* C2 Hf1 Zr1(010) surface (Pmmn), thickness t = 9.3 Å: PBEsol electron work function 4.02 eV
* As1 In1, (001) surface slab, around 14 angstroms thick, outermost arsenic swapped out for nitrogen: PBEsol electron work function 4.59 eV
* Mg2 Ni1 Sn2 Zn1(11-20) surface (R3m), thickness t = 4.4 Å: LDA electron work function 3.85 eV
* GeAlAsSe (P4/mmm), (110) surface, 5.5 Å film: rVV10 electron work function 4.53 eV
* H4 Mg1 O4 Zn1, neutral H vacancy (VH) (site 1 of 2) in a sheet, supercell of 20 atoms: LDA (remark: doubtful) electron work function 4.99 eV
* ZrTa (Cmmm), (010) surface, 14.3 Å film: PBEsol electron work function 4.08 eV
* eta-AuSn4(001) surface (Ccce), thickness t = 13.3 Å: PBEsol electron work function 4.13 eV
* N1 W1(10-10) surface (P6_3mc), thickness t = 10.1 Å: PBE electron work function 4.84 eV [lab value: N1 W1 (phase not stated): work function 5 eV]
* O3-type NaCoO2(11-20) surface, thickness t = 10.1 Å: WC electron work function 3.05 eV
* Mn1 Sb1, (11-20) surface slab, around 8 angstroms thick, outermost manganese swapped out for nickel: PBEsol electron work function 4.81 eV
* fcc Rh(001) surface, thickness t = 3.8 Å: PBEsol electron work function 5.29 eV [lab value: Rh (Fm-3m): work function 4.98 eV (thermionic emission)]
* Ge3 Nb1 Si3 Ta2(001) surface (C2), thickness t = 20.1 Å: PBE electron work function 4.30 eV
* Ta2Si (I4/mcm), (101) surface, 3.9 Å film: PBEsol electron work function 4.20 eV
* Al4 Ti1(11-20) surface (R-3m), thickness t = 5.9 Å: r2SCAN electron work function 3.96 eV
* Mo2 Nb1, (10-10) surface slab, film thickness ~12 Å, {211}-oriented with respect to the parent cubic axes: PBEsol electron work function 4.04 eV
* Pt1 Ru2(001) surface (Immm), thickness t = 12.4 Å: r²SCAN+D3(BJ)-ATM electron work function 4.29 eV